DFT results

Compound	Symmetry	System	experiment	Method	Result
trigonal In2Ti3ZrN2	P3m1	-	-	r2SCAN	shear modulus 97 GPa; Young's modulus 239 GPa
monoclinic Ti5Li4O12	C2/c	-	-	r2SCAN+U	shear modulus 69 GPa; Young's modulus 173 GPa
cubic Ag3Sb	Fm-3m	-	Ag3Sb (dyscrasite): density = 9.74 g/cm³ (natural mineral)	r2SCAN	density 9.36 g/cm³; energy above competing phases 114 meV/atom; cohesive energy 2.67 eV/atom; states at Fermi level 0.23 per eV per atom
BaPr3Ni2O8	Amm2	-	-	r2SCAN+U	density 7.14 g/cm³; energy above competing phases 6 meV/atom
SmScSe3	Cmcm	-	-	r2SCAN	lattice thermal conductivity in its best direction at 300 K by the Boltzmann equation in r2SCAN 3.57 W/(m K); share of the lattice thermal conductivity in r2SCAN at 300 K that is left in grains of 50 nm 70.1 %
zircon (ZrSiO4)	-	carriers: electrons	-	PBEsol, with the gap widened to HSE06's	electronic permittivity with the gap widened to HSE06's 3.7; static permittivity with the gap widened to HSE06's 12.5
Cu2CdO4	I41/a	-	-	r2SCAN+U	lattice thermal conductivity along a at 300 K by the Boltzmann equation in r2SCAN+U 8.50 W/(m K); lattice thermal conductivity along b at 300 K by the Boltzmann equation in r2SCAN+U 8.50 W/(m K); lattice thermal conductivity along c at 300 K by the Boltzmann equation in r2SCAN+U 10.73 W/(m K); lattice thermal conductivity in its best direction at 300 K by the Boltzmann equation in r2SCAN+U 10.73 W/(m K); free path beyond which half of the heat is carried at 300 K by the Boltzmann equation in r2SCAN+U 49.3 nm; mean lattice thermal conductivity with one isotope of each element at 300 K by the Boltzmann equation in r2SCAN+U 9.36 W/(m K)
triclinic ZnCu2SiSe3S	P1	-	-	r2SCAN	net magnetic moment 0.00 μB/atom
monoclinic Sn3S4	C2/m	-	-	AMSET without the carriers' screening of phonons (r2SCAN's bands fitted to HSE06's, with spin-orbit coupling)	share of polar phonons in the pure crystal's scattering of electrons at 600 K 96 %; ratio of the best axis's peak power factor with electrons at 600 K by AMSET to the worst axis's at that doping 3.9; peak power factor with electrons at 600 K by AMSET along the best axis 14.8 μW/(cm K²); conductivity with 10¹⁹ electrons per cm³ at 600 K by AMSET 112 S/cm; mobility with 10¹⁹ electrons per cm³ at 600 K by AMSET 70 cm²/(V s)
orthorhombic GaAu2Na(100) slab	Pnma	-	-	r2SCAN	surface energy 0.62 J/m2
Ta2Ge	I4/mcm	-	-	r2SCAN+rVV10	bulk modulus 219 GPa
orthorhombic GaPtSr2(015) slab	Amm2	-	-	r2SCAN	surface energy 0.60 J/m2
orthorhombic FeCaOSe	Pnma	-	-	r2SCAN	net magnetic moment 0.00 μB/atom
hexagonal Ni3Mo4	P6/mmm	-	-	r2SCAN	shear modulus 94 GPa; Young's modulus 251 GPa
cubic Be3HgTe4	P-43m	-	-	r2SCAN	shear modulus 29 GPa; Young's modulus 74 GPa
orthorhombic La5Ge5Si2	Cmcm	-	-	r2SCAN	ratio of the second-greatest to the greatest of the three principal plasma energies 0.62; share of sunlight that a flat surface absorbs 48 %; transmittance of daylight through a film 10 nm thick 31 %; plasmonic quality −ε1/ε2 at 800 nm 0.07; reflectance at 800 nm 56 %; contrast of the reflectance between polarisations at 800 nm 11 points